DFT results

r2SCAN+rVV10 gives Sb4As3 in R-3m (no spin) a formation energy of 0.07 eV/atom.
r2SCAN+U predicts that Mg$_{14}$HgFeSi$_8$O$_{32}$ in P$\bar{1}$, No. 2 has a formation energy of -2.99 eV/atom.
When SrO2 (I4/mmm) is measured, the formation enthalpy is -641.42 kJ/mol (298 K). r²SCAN predicts that SrO$_2$ in Immm, No. 71 has a formation energy of -2.08 eV/atom.
HSEsol predicts that Mg$_{15}$Cd$_8$ZnTe$_8$Se$_{16}$ in P1, No. 1 has a formation energy of -1.05 eV/atom.
r²SCAN gives CoNiSi$_4$ in P4/mmm, No. 123 a formation energy of -0.42 eV/atom.
r2SCAN+rVV10 gives MnCo in Pm$\bar{3}$m, No. 221 a formation energy of -0.13 eV/atom.
r2SCAN+rVV10 gives Dy$_3$ZrN$_4$ in Cmmm, No. 65 a formation energy of -2.09 eV/atom.
HSE predicts that Ho3ScO6 in Ia-3 has a formation energy of -3.73 eV/atom.